Simulation summary

We ran r2SCAN meta-GGA on Nb3Ir (Pm-3n) (remark: without LO-TO splitting) and found that its highest Γ-point phonon frequency is 301 cm^-1.